Calculated properties

| Crystal | System | Functional | Remark | Bond length O-C [Å] | Bond length O-Si [Å] | Height above the adsorbate-free surface's top heavy atom [Å] |
|---|---|---|---|---|---|---|
| non-crystalline SiO$_{2}$ carrying 4.1 Si-CH$_{3}$ terminations per nm² of surface | O atom (in a molecule with no bond to the surface; bonded to C and Si; one of 3 alike) of intact adsorbed (3-aminopropyl)triethoxysilane, coverage 0.69 per nm² | r²SCAN+rVV10 | one small patch, and a learned potential made the glass | 1.42 | 1.63 | 2.0 |